First-principles data

r²SCAN+SOC predicts that Mo₂WRu₃Ni₆ (C2/m) (-3.6% isotropic strain within the (001) plane) has an average DOS within approximately ±0.4 eV of the Fermi level of 0.808 states/eV per atom, an energy relative to the unstrained structure of 63.39 meV per atom and a mean biaxial stress (tension positive) of -24.13 GPa.
mBEEF predicts that Ta₂TiCo₉ (P3̄m1) (+3% isotropic strain within the (0001) plane) has an average DOS within approximately ±0.4 eV of the Fermi level of 0.784 states/eV per atom.